First-principles data

Li in solid solution in Ru$_2$Al$_3$ (space group I4/mmm, no. 139) (chemical-potential range limited by precipitation of the pure elements or by vacancies forming spontaneously, without other compounds as competing phases) was studied in optB86b-vdW on r2SCAN geometries (remark: the same calculation in r2SCAN missed its lab check; this route is in doubt), where its equilibrium E$_a$ for Ru-vacancy-assisted diffusion from the ground-state site, Ru-rich equals 6.24 eV, its equilibrium E$_a$ for Al-vacancy-assisted diffusion from the ground-state site, Ru-rich equals 2.73 eV, its equilibrium E$_a$ for Ru-vacancy-assisted diffusion from the ground-state site, Al-rich equals 3.46 eV and its equilibrium E$_a$ for Al-vacancy-assisted diffusion from the ground-state site, Al-rich equals 5.52 eV.
Dissolved Hf in RuSi (space group Pm-3m) (rich limits set by the pure elements or spontaneous vacancies, ignoring other compounds) was studied in optB86b-vdW on r2SCAN geometries (remark: the same calculation in r2SCAN missed its lab check; may not be converged with the cell's size; this route is in doubt), where its equilibrium E$_a$ for Ru-vacancy-assisted diffusion from the ground-state site, Ru-rich equals 6.63 eV and its equilibrium E$_a$ for Ru-vacancy-assisted diffusion from the ground-state site, Si-rich equals 4.82 eV.